stannite Cu2ZnSiTe4 (space group I-42m), As substituting for Zn, 1 in 4 | DFT-r2SCAN | substitution energy: 2.46 eV
BaOsF6 (space group R-3), (11-20) surface, 7.5 Å film | SevenNet-l3i5+D3(BJ) (machine-learned potential) | E_surf: 0.38 J/m²
CrNa2F4 (space group P2_1/c), (010) slab, slab thickness = 9.4 Å | DFT-HSE06 | EA: 1.10 eV
CuBa2N2 (space group I4/mmm), (100) slab, slab thickness = 8.0 Å | PBEsol+DMFT | maximum PM-phase persistent d-shell moment: 0.009 Bohr magnetons | largest equal-time local magnetic moment of any d shell: 0.394 Bohr magnetons | ratio of the quasiparticle effective mass to the band mass: 1.000